Simulation summary

compound, symmetry, theory, computed band-gap energy [eV]
Li3Hg, I4132, r²SCAN, 0.00